- SnGe2N4 (Cc): WC (remark: doubtful: it includes the strain energy of another functional's geometry) ΔEf 0.0 eV/atom